First-principles data

Within r²SCAN, a Ga atom (neighbours O at 1.84, 1.84, 1.85 and 1.87 Å; nearest metal Ga at 3.06 Å; 4.77 Å from the defect) at an O vacancy with one H 3.1 Å away (charge 0; as a hydroxyl; the missing O was bonded to 1 In and 2 Ga; the metals nearest to the vacant site are Ga at 1.5 Å, Ga at 1.5 Å, Ga at 3.0 Å, In at 3.0 Å and In at 3.4 Å) in amorphous In-Ga mixed oxide with a molar In-to-Ga ratio of 1:5 (remark: a learned potential made the glass; this form is never the stable one in HSE06) is found to have a site-projected s spin magnetisation (PAW sphere) of 0.007 electrons, a p-electron spin moment of the atom within its PAW sphere of 0.003 electrons and a d contribution to the atomic spin moment inside the PAW sphere of 0.001 electrons. Within r²SCAN, a Zn atom (neighbours O at 1.96, 1.97 and 2.22 Å; nearest metal Zn at 2.60 Å; 2.19 Å from the defect) with the most spin in its sphere at an O vacancy holding one H (charge 0; as H on metal; the missing O was bonded to 4 Zn; nearest metals Zn at 1.9 Å, Zn at 1.9 Å, Zn at 2.2 Å, Zn at 2.7 Å and Zn at 2.9 Å) in amorphous Ga-Zn mixed oxide with a molar Ga-to-Zn ratio of 1:5 (remark: a learned potential made the glass; it may ionize in a larger cell; this form is never the stable one in HSE06) is found to have a site-projected s spin magnetisation (PAW sphere) of 0.073 electrons, a p-electron spin moment of the atom within its PAW sphere of 0.051 electrons and a d contribution to the atomic spin moment inside the PAW sphere of 0.008 electrons. A Ga atom (neighbours O at 1.81, 1.87 and 1.87 Å; nearest metal Ga at 2.92 Å; 2.26 Å from the defect) with the most spin in its sphere at an O vacancy holding one H (charge 0; as H on metal; the missing O was bonded to 2 Ga and 1 Zn; nearest metals Ga at 1.7 Å, Zn at 2.0 Å, Ga at 2.3 Å, Zn at 3.0 Å and Zn at 3.4 Å) in amorphous InGaZnO4 of low density (5.24 g/cm³) was studied in HSE06 on r2SCAN geometries (remark: a learned potential made the glass; it may ionize in a larger cell; this form is never the stable one in HSE06), where its site-projected s spin magnetisation (PAW sphere) equals 0.053 electrons, its p-electron spin moment of the atom within its PAW sphere equals 0.075 electrons and its d contribution to the atomic spin moment inside the PAW sphere equals 0.014 electrons. A Ga atom (neighbours O at 1.86, 1.88 and 1.95 Å; nearest metal Zn at 2.93 Å; 1.71 Å from the defect) with the most spin in its sphere at an O vacancy with one H 2.1 Å away (charge 0; as H on metal; the missing O was bonded to 1 Ga and 3 Zn; the metals nearest to the vacant site are Ga at 1.7 Å, Zn at 2.1 Å, Zn at 2.4 Å, Zn at 2.4 Å and Zn at 3.3 Å) in amorphous Ga-Zn mixed oxide with a molar Ga-to-Zn ratio of 1:2 was studied in r²SCAN (remark: a learned potential made the glass; it may ionize in a larger cell; this form is never the stable one in HSE06), where its site-projected s spin magnetisation (PAW sphere) equals 0.141 electrons, its p-electron spin moment of the atom within its PAW sphere equals 0.096 electrons and its d contribution to the atomic spin moment inside the PAW sphere equals 0.003 electrons.